Calculated properties

## Heusler Pd2MnSn
r2SCAN results
Bader partial charge averaged over Pd sites: -0.70 e
Bader partial charge averaged over Mn sites: 0.89 e
Bader partial charge averaged over Sn sites: 0.50 e

## V6GaSi in Amm2
r2SCAN results
Bader partial charge averaged over V sites: 0.41 e
Bader partial charge averaged over Ga sites: -1.07 e
Bader partial charge averaged over Si sites: -1.42 e

## BaGe3 in P63/mmc
r2SCAN results
Bader partial charge averaged over Ba sites: 1.28 e
Bader partial charge averaged over Ge sites: -0.43 e

## AcSiBO5 in P3_121
r2SCAN results
Bader partial charge averaged over Ac sites: 2.41 e
Bader partial charge averaged over Si sites: 3.31 e
Bader partial charge averaged over B sites: 2.44 e
Bader partial charge averaged over O sites: -1.63 e

## Ir2ZrIn in I4/mmm
r2SCAN results
Bader partial charge averaged over Ir sites: -1.22 e
Bader partial charge averaged over Zr sites: 1.79 e
Bader partial charge averaged over In sites: 0.65 e

## MgFeInO4 in Imma
r2SCAN+U results
Bader partial charge averaged over Mg sites: 1.75 e
Bader partial charge averaged over Fe sites: 1.86 e
Bader partial charge averaged over In sites: 1.93 e
Bader partial charge averaged over O sites: -1.39 e

## HfZr2Pd4Sb4 in Pm
r2SCAN results
Bader partial charge averaged over Hf sites: 1.68 e
Bader partial charge averaged over Zr sites: 1.52 e
Bader partial charge averaged over Pd sites: -0.68 e
Bader partial charge averaged over Sb sites: -0.50 e

## SrAg4Zn2 in I4/mmm
r2SCAN results
Bader partial charge averaged over Sr sites: 1.37 e
Bader partial charge averaged over Ag sites: -0.41 e
Bader partial charge averaged over Zn sites: 0.14 e

## HfRhZnAl in F-43m
r2SCAN results
Bader partial charge averaged over Hf sites: 1.52 e
Bader partial charge averaged over Rh sites: -2.27 e
Bader partial charge averaged over Zn sites: -0.51 e
Bader partial charge averaged over Al sites: 1.27 e

## Ag3PuCl6 in R-3
r2SCAN+U results
Bader partial charge averaged over Ag sites: 0.64 e
Bader partial charge averaged over Pu sites: 2.05 e
Bader partial charge averaged over Cl sites: -0.66 e

## Y2Cu2Ga in C2/c
r2SCAN results
Bader partial charge averaged over Y sites: 1.56 e
Bader partial charge averaged over Cu sites: -1.06 e
Bader partial charge averaged over Ga sites: -0.99 e

## Sc5S6 in C2/m
r2SCAN results
Bader partial charge averaged over Sc sites: 1.73 e
Bader partial charge averaged over S sites: -1.44 e

## K3Y2InSe6 in C2/m
r2SCAN+rVV10 results
Bader partial charge averaged over K sites: 0.79 e
Bader partial charge averaged over Y sites: 1.98 e
Bader partial charge averaged over In sites: 1.28 e
Bader partial charge averaged over Se sites: -1.27 e

## PdGeTe3 in C2/m
r2SCAN+rVV10 results
Bader partial charge averaged over Pd sites: -0.14 e
Bader partial charge averaged over Ge sites: 0.41 e
Bader partial charge averaged over Te sites: -0.09 e

## Au8Zn2Sn in C2/m
r2SCAN results
Bader partial charge averaged over Au sites: -0.28 e
Bader partial charge averaged over Zn sites: 0.69 e
Bader partial charge averaged over Sn sites: 0.85 e

## NiFeCl5 in C2/c
r2SCAN+U+rVV10 results
Bader partial charge averaged over Ni sites: 1.19 e
Bader partial charge averaged over Fe sites: 1.62 e
Bader partial charge averaged over Cl sites: -0.56 e

## RhPd2Zn3Ga3 in P-62m
r2SCAN results
Bader partial charge averaged over Rh sites: -0.92 e
Bader partial charge averaged over Pd sites: -0.72 e
Bader partial charge averaged over Zn sites: 0.38 e
Bader partial charge averaged over Ga sites: 0.40 e

## MgHfZn2 in P4/mmm
r2SCAN results
Bader partial charge averaged over Mg sites: 1.53 e
Bader partial charge averaged over Hf sites: 1.00 e
Bader partial charge averaged over Zn sites: -1.27 e

## CrRhGa2 in Fm-3m
r2SCAN results
Bader partial charge averaged over Cr sites: 0.67 e
Bader partial charge averaged over Rh sites: -1.01 e
Bader partial charge averaged over Ga sites: 0.17 e

## YCuIn2 in I4/mmm
r2SCAN results
Bader partial charge averaged over Y sites: 1.53 e
Bader partial charge averaged over Cu sites: -0.67 e
Bader partial charge averaged over In sites: -0.43 e

## Ba6PtTi5O18 in P3m1
r2SCAN results
Bader partial charge averaged over Ba sites: 1.60 e
Bader partial charge averaged over Pt sites: 1.55 e
Bader partial charge averaged over Ti sites: 2.29 e
Bader partial charge averaged over O sites: -1.26 e

## PrAu2Al2 in P4/nmm
r2SCAN results
Bader partial charge averaged over Pr sites: 1.61 e
Bader partial charge averaged over Au sites: -2.43 e
Bader partial charge averaged over Al sites: 1.62 e

## Pt5CdSb in P4/mmm
r2SCAN results
Bader partial charge averaged over Pt sites: -0.35 e
Bader partial charge averaged over Cd sites: 0.78 e
Bader partial charge averaged over Sb sites: 0.98 e

## TiNi2Ga2 in Pmmn
r2SCAN results
Bader partial charge averaged over Ti sites: 1.41 e
Bader partial charge averaged over Ni sites: -0.79 e
Bader partial charge averaged over Ga sites: 0.09 e